Calculated properties

| formula | space group | system | method | remark | result |
|---|---|---|---|---|---|
| trigonal NaHf₄Zr₂Al₆C₉Bi₂ | P3̄m1 | - | r2SCAN meta-GGA | - | mass per unit volume 7.89 g cm⁻³; ΔE vs. competing phases 53 meV per atom; cohesive energy Ec 6.13 eV atom⁻¹; density of states at the Fermi level 0.22 per eV per atom |
| orthorhombic PaB₂C | Pmma | - | r2SCAN meta-GGA | - | shear modulus μ 164 GPa; Young's modulus of elasticity 394 GPa |
| orthorhombic MgBe₄Se₂S₃ | Imm2 | - | a search for surface states (r2SCAN+rVV10) | may differ on a face or cut of like energy | calculated combined extension of occupied and unoccupied surface states into the gap 0.08 eV; calculated in-gap extent of occupied surface states above the bulk VBM 0.00 eV; calculated extent of unoccupied surface states into the band gap 0.08 eV |
| CsCu2Sb | C2/m | (001) surface | RPBE | - | RPBE-calculated adsorption energy E_ads for OH -1.41 eV |
| rhombohedral Li₆Ba₂MgO₆ | R3̄ | - | r2SCAN meta-GGA | - | magnetic moment 0.00 μB per atom |
| AuHf4Te8 | P-3m1 | - | r2SCAN meta-GGA | - | mass per unit volume 8.24 g cm⁻³; ΔE vs. competing phases 97 meV per atom; cohesive energy Ec 4.44 eV atom⁻¹; density of states at the Fermi level 0.37 per eV per atom |
| GaAl3As2P2 | C2 | Si on P's site | the study of a defect (r2SCAN, against HSE06's band edges) | - | mid-gap defect formation energy in the most favourable chemical-potential limit 1.10 eV |
| triclinic W₄SbAs₂Se₈ | P1̄ | - | r2SCAN+D4 | - | bulk modulus B 38 GPa |
| triclinic K₉HC₁₃O(OH)₈ | P1 | - | r2SCAN+rVV10 | with most of the surface rearranged | particle elongation (Gibbs–Wulff construction) 3.29; equilibrium crystal shape (ECS) flatness 1.23; fraction of the Wulff shape covered by the predominant {hkl} family 45 %; Wulff-shape surface energy Σγ_hkl A_hkl/ΣA_hkl 0.45 J m⁻²; nanoparticle formation energy (size 5 nm) -0.893 eV atom⁻¹; sphericity of the Wulff shape 0.68 |
| orthorhombic CuInTeS(001) surface | I2₁2₁2₁ | - | r2SCAN+rVV10 | - | surface energy 0.57 J m⁻² |
| NaCuMgTe2 | P3m1 | interstitial H | the study of a defect (r2SCAN, against HSE06's band edges) | - | mid-gap defect formation energy in the most favourable chemical-potential limit 1.11 eV |
| tetragonal Ta₅W₂C₅ | P4/nmm | - | r2SCAN meta-GGA | - | mass per unit volume 15.42 g cm⁻³; ΔE vs. competing phases 1 meV per atom; cohesive energy Ec 8.39 eV atom⁻¹; density of states at the Fermi level 0.23 per eV per atom |
| triclinic Ag₂Hg₂SiSe₃S₂ | P1 | - | r2SCAN meta-GGA | - | hydrogenic donor ionization energy ED 4.4 meV; effective Bohr radius of a hydrogenic donor 77.8 angstrom; static dielectric constant for point-charge screening 20.9 |
| orthorhombic CuZnI₃ | C222₁ | - | r2SCAN+rVV10 | - | E_form -0.47 eV atom⁻¹ |
| rhombohedral AcOF (actinium oxyfluoride) | R3̄m | (0001) surface | r2SCAN meta-GGA | - | surface energy 0.40 J m⁻² |
| orthorhombic CaMg₁₄CoO₁₆ | Pmmm | - | r2SCAN+U | - | bulk modulus B 163 GPa |
| wolframite-type GaTaO4 | P2/c | (010) surface | r2SCAN meta-GGA | - | Ead (intact H₂, r2SCAN) -0.07 eV |
| rhombohedral ordered InAs₀.₈P₀.₂ | R3m | - | r2SCAN meta-GGA | - | volume 27.9 Å³/atom |
| Pt2SbP7F24 | R3m | (11-20) surface | r2SCAN+rVV10 | - | valence band maximum below the vacuum level 7.04 eV |
| trigonal RbNi₆In₄ | P3̄m1 | - | r2SCAN+rVV10 | - | E_form -0.12 eV atom⁻¹ |
| monoclinic BaLa₂Ir₂H₁₂Te(001) surface | C2/m | - | r2SCAN meta-GGA | - | surface energy 0.35 J m⁻² |
| triclinic Si₃O₆S(010) surface | P1 | - | r2SCAN meta-GGA | may be polar | surface energy 1.51 J m⁻² |
| trigonal LuZrBi₂ | P3̄m1 | - | r2SCAN+rVV10 | - | mass per unit volume 10.05 g cm⁻³; ΔE vs. competing phases 58 meV per atom; cohesive energy Ec 4.58 eV atom⁻¹; density of states at the Fermi level 0.46 per eV per atom |
| triclinic Ca₄Lu₂O₇(121̄) surface | P1̄ | - | the study of adsorption in HSE06 (starting from r2SCAN's structures) | - | E_ads(F) from HSE06 0.72 eV |